When Ta on Sn's site next to Zn on Sn's site in rutile SnO2 (space group P42/mnm) (charge 0, spin 1/2, about Cs symmetry, nucleus: Zn with 5 O at 2.01 to 2.27 Å, part of the defect, 2.27 Å from the atom with the most spin) is calculated with DD-PBE0 on HSE06 geometries, the C<sub>Q</sub>(⁶⁷Zn) is 19.0 MHz and the local spin population from Voronoi analysis is -0.004 electrons.
We ran HSE06 on a Zn-for-Y substitution (ZnY) in cubic yttria (charge +2, spin 3/2, on the Y site with 6 O at a mean 2.28 Å, about C3 symmetry, nucleus: Zn with 3 O at 1.94 Å, part of the defect, 2.91 Å from the atom with the most spin) (remark: a lower, rearranged state exists; the ground state is unsure) and found that its C<sub>Q</sub>(⁶⁷Zn) is 60.2 MHz, its EFG asymmetry parameter η is 0.00, its local spin population from Voronoi analysis is -0.005 electrons, its N<sub>s</sub>↑ − N<sub>s</sub>↓ in the atom's PAW sphere is -0.004 electrons, its p contribution to the site's PAW-sphere spin magnetisation is -0.005 electrons and its d-projected spin magnetization within the atom's PAW sphere is 0.007 electrons.
When W on In's site next to Zn on Ga's site in InGaZnO4 (space group P2/m) (Ga and Zn ordered in rows, charge 0, spin 1, on the In site with 6 O at a mean 2.19 Å, about Cs symmetry, nucleus: Zn with 4 O at 1.93 to 2.05 Å, 3.56 Å from the atom with the most spin, mean of 2 alike) is calculated with PBEsol on HSE06 geometries (remark: sensitive to the k-mesh), the C<sub>Q</sub>(⁶⁷Zn) is 11.2 MHz and the local spin population from Voronoi analysis is 0.003 electrons.
When N on O's site next to interstitial Li in wurtzite ZnO (space group P63mc) (charge +1, spin 1/2, about Cs symmetry, nucleus: Zn with 3 O at 1.93 to 1.94 Å and 1 N at 2.18 Å, 2.18 Å from the atom with the most spin) is calculated with PBEsol on HSE06 geometries, the C<sub>Q</sub>(⁶⁷Zn) is 29.3 MHz and the local spin population from Voronoi analysis is 0.059 electrons.
When the Zn interstitial (Zn<sub>i</sub>) in zinc-blende SiGe (an ordered alloy, charge +1, spin 1/2, about Td symmetry, nucleus: Zn with 4 Si at 2.50 Å and 6 Ge at 2.83 Å, part of the defect and with the most spin) is calculated with HSE06, the C<sub>Q</sub>(⁶⁷Zn) is 0.00 MHz, the local spin population from Voronoi analysis is 0.221 electrons, the N<sub>s</sub>↑ − N<sub>s</sub>↓ in the atom's PAW sphere is 0.174 electrons, the p contribution to the site's PAW-sphere spin magnetisation is 0.009 electrons and the d-projected spin magnetization within the atom's PAW sphere is -0.004 electrons.
When N on O's site next to Zn on In's site in bixbyite In2O3 (space group Ia-3) (charge +3, spin 1/2, on the In site with 6 O at a mean 2.19 Å, about C1 symmetry, nucleus: Zn with 1 N at 1.93 Å and 3 O at 1.93 to 1.95 Å, part of the defect, 1.93 Å from the atom with the most spin) is calculated with r2SCAN on HSE06 geometries, the C<sub>Q</sub>(⁶⁷Zn) is 28.0 MHz and the local spin population from Voronoi analysis is 0.030 electrons.
We ran DD-PBE0 on HSE06 geometries on an Y–Zn defect pair (YAl–ZnAl) in alpha-aluminum oxide (space group R-3c) (charge +1, spin 1, about C1 symmetry, nucleus: Zn with 4 O at 1.87 to 2.05 Å, part of the defect, 2.51 Å from the atom with the most spin) and found that its C<sub>Q</sub>(⁶⁷Zn) is 35.6 MHz and its local spin population from Voronoi analysis is 0.011 electrons.
When a Zn-for-La substitution (ZnLa) in hexagonal lanthana (charge +1, spin 1, about Cs symmetry, nucleus: Zn with 4 O at 2.00 to 2.09 Å, part of the defect, 3.34 Å from the atom with the most spin) is calculated with HSE06 (remark: a lower, rearranged state exists), the C<sub>Q</sub>(⁶⁷Zn) is 21.7 MHz, the EFG asymmetry parameter η is 0.11, the local spin population from Voronoi analysis is -0.005 electrons, the N<sub>s</sub>↑ − N<sub>s</sub>↓ in the atom's PAW sphere is -0.001 electrons, the p contribution to the site's PAW-sphere spin magnetisation is -0.002 electrons and the d-projected spin magnetization within the atom's PAW sphere is 0.001 electrons.
We ran DD-PBE0 on HSE06 geometries on a Zn–vacancy defect pair (ZnGa–VAs) in zinc-blende gallium arsenide (space group F-43m) (charge +1, spin 1/2, about Cs symmetry, nucleus: Zn with 3 As at 2.39 Å, part of the defect, 4.26 Å from the atom with the most spin) (remark: this charge is never the stable one) and found that its C<sub>Q</sub>(⁶⁷Zn) is 53.4 MHz and its local spin population from Voronoi analysis is 0.046 electrons.
We ran r2SCAN on HSE06 geometries on a Fe–Zn defect pair (FeGa–ZnGa) in beta-gallium(III) oxide (charge -1, spin 5/2, on the Ga site with 4 O at a mean 1.84 Å and the Ga site with 6 O at a mean 2.00 Å, about C1 symmetry, nucleus: Zn with 4 O at 1.92 to 1.96 Å, part of the defect, 3.27 Å from the atom with the most spin) and found that its C<sub>Q</sub>(⁶⁷Zn) is 8.31 MHz and its local spin population from Voronoi analysis is 0.012 electrons.
When an In–Zn defect pair (InGa–ZnGa) in wurtzite gallium nitride (charge 0, spin 1/2, about Cs symmetry, nucleus: Zn with 4 N at 1.98 to 2.13 Å, part of the defect, 2.13 Å from the atom with the most spin) is calculated with r2SCAN on HSE06 geometries, the C<sub>Q</sub>(⁶⁷Zn) is 30.9 MHz and the local spin population from Voronoi analysis is 0.039 electrons.